According to PBEsol+SOC, orthorhombic Hf$_{3}$N$_{4}$V [Pmmm, orthorhombic] (remark: doubtful: the run may have ended in a false, metastable or unconverged electronic or spin state) has a total magnetic moment per atom of 0.00 μ_B/atom.